At the r2SCAN level, cadmium metastannate (CdSnO3) (space group R32) ((0001)-plane biaxial strain: +3%, cell clamped out of plane) shows an E_strained − E_unstrained of 27.50 meV per atom and a mean in-plane normal stress in the tension-positive convention of 10.61 GPa.